DFT results

Task: estimate the PET-OMAD-S (machine-learned potential) result for AuZr2 (I4/mmm, No. 139) (at the lattice parameters of CuZr2) (remark: without LO-TO splitting).
Answer: highest zone-center phonon 239 cm⁻¹

Task: estimate the DFT-PBEsol result for Zn2AsI (P-6m2) (at 0.5 GPa) (remark: without LO-TO splitting).
Answer: highest zone-center phonon 193 cm⁻¹